DFT results

We ran DFT-PBE on a (100) slab of Si3GeSn2 [I-4m2] (8.3 Å film, hydrogen-capped) (remark: doubtful: it includes the strain energy of another functional's geometry) and found that its surface energy referenced to the bulk and molecular H2 is 0.244 J/m2.